{"compound": "dissociative electron capture by TiBr yielding Ti⁻ + Br in the gas phase", "method": "B2GP-PLYP-D3(BJ)//ωB97X-D3(BJ)", "remark": "not checked against measurements; includes a large, rough spin-orbit shift", "minimum energy thermochemically required for the reaction at 0 K [eV]": 3.77}